Calculated properties

Within PW6B95-D3(BJ)//ωB97X-D3(BJ) (ωB97X-V for some structures), the prereaction complex for gas-phase formation of RuH(C₆H₆)(OH) from Ru(C₆H₆) and H₂O by oxidative addition (OA) (triplet) (remark: not checked against measurements) is found to have a ΔH_298 with respect to the isolated reactants of -43.3 kJ mol⁻¹.